First-principles data

r2SCAN+rVV10 and r2SCAN predicts that PbSb2Te4 (space group R-3m) has a vibrational frequency with the highest IR intensity of 55 cm^-1, an intensity of the strongest infrared line of 3578 km/mol, a total infrared absorption intensity of 5691 km/mol and a highest polar LO phonon frequency of 163 cm^-1.
r2SCAN+U and HSE06 gives monoclinic Mn2Pd3O8 (space group C2/m) a vibrational frequency with the highest IR intensity of 527 cm^-1, an intensity of the strongest infrared line of 1297 km/mol, a total infrared absorption intensity of 7266 km/mol and a highest polar LO phonon frequency of 657 cm^-1.
r2SCAN gives orthorhombic InO(OH) (space group Pmn2_1) a vibrational frequency with the highest IR intensity of 2665 cm^-1, an intensity of the strongest infrared line of 2468 km/mol, a total infrared absorption intensity of 5266 km/mol and a highest polar LO phonon frequency of 2818 cm^-1.
r2SCAN predicts that tetragonal InTaO4 (space group I4_1md) has a vibrational frequency with the highest IR intensity of 331 cm^-1, an intensity of the strongest infrared line of 2006 km/mol, a total infrared absorption intensity of 7590 km/mol and a highest polar LO phonon frequency of 827 cm^-1.
r2SCAN+rVV10 and r2SCAN gives hexagonal K5AuP2 (space group P6_3/mmc) a vibrational frequency with the highest IR intensity of 287 cm^-1, an intensity of the strongest infrared line of 751 km/mol, a total infrared absorption intensity of 1541 km/mol and a highest polar LO phonon frequency of 324 cm^-1.
PBEsol+U gives orthorhombic CaCuO2 (space group Cmmm) a vibrational frequency with the highest IR intensity of 483 cm^-1, an intensity of the strongest infrared line of 672 km/mol, a total infrared absorption intensity of 2511 km/mol and a highest polar LO phonon frequency of 589 cm^-1.
r2SCAN and HSE06 gives CuMg2O3 (space group C2/m) a vibrational frequency with the highest IR intensity of 476 cm^-1, an intensity of the strongest infrared line of 1156 km/mol, a total infrared absorption intensity of 3577 km/mol and a highest polar LO phonon frequency of 728 cm^-1.
r2SCAN gives orthorhombic In3GaO6 (space group Cmc2_1) a vibrational frequency with the highest IR intensity of 419 cm^-1, an intensity of the strongest infrared line of 1050 km/mol, a total infrared absorption intensity of 6409 km/mol and a highest polar LO phonon frequency of 708 cm^-1.
r2SCAN predicts that alpha-AgGaO2 has a vibrational frequency with the highest IR intensity of 365 cm^-1, an intensity of the strongest infrared line of 1425 km/mol, a total infrared absorption intensity of 2288 km/mol and a highest polar LO phonon frequency of 687 cm^-1.
r2SCAN gives monoclinic NdS2 (space group P2_1/c) a vibrational frequency with the highest IR intensity of 208 cm^-1, an intensity of the strongest infrared line of 348 km/mol, a total infrared absorption intensity of 1275 km/mol and a highest polar LO phonon frequency of 306 cm^-1.
r2SCAN+rVV10 and r2SCAN gives Ba2SiSe5 (space group Cm) a vibrational frequency with the highest IR intensity of 464 cm^-1, an intensity of the strongest infrared line of 286 km/mol, a total infrared absorption intensity of 1387 km/mol and a highest polar LO phonon frequency of 476 cm^-1.
r2SCAN+rVV10 and r2SCAN predicts that orthorhombic YAsS3 (space group Ama2) has a vibrational frequency with the highest IR intensity of 285 cm^-1, an intensity of the strongest infrared line of 548 km/mol, a total infrared absorption intensity of 2020 km/mol and a highest polar LO phonon frequency of 374 cm^-1.
r2SCAN gives Sc4O4S3 (space group Amm2) a vibrational frequency with the highest IR intensity of 396 cm^-1, an intensity of the strongest infrared line of 3152 km/mol, a total infrared absorption intensity of 11117 km/mol and a highest polar LO phonon frequency of 624 cm^-1.
r2SCAN+U and HSE06 gives orthorhombic ZnFeSnO4 (space group Imma) a vibrational frequency with the highest IR intensity of 390 cm^-1, an intensity of the strongest infrared line of 1431 km/mol, a total infrared absorption intensity of 4002 km/mol and a highest polar LO phonon frequency of 662 cm^-1.
r2SCAN+rVV10 and PBEsol+U gives MgMnTe2 (space group P-4m2) a vibrational frequency with the highest IR intensity of 239 cm^-1, an intensity of the strongest infrared line of 343 km/mol, a total infrared absorption intensity of 802 km/mol and a highest polar LO phonon frequency of 292 cm^-1.
r2SCAN gives monoclinic Na4SnO3 (space group Cc) a vibrational frequency with the highest IR intensity of 512 cm^-1, an intensity of the strongest infrared line of 558 km/mol, a total infrared absorption intensity of 2783 km/mol and a highest polar LO phonon frequency of 610 cm^-1.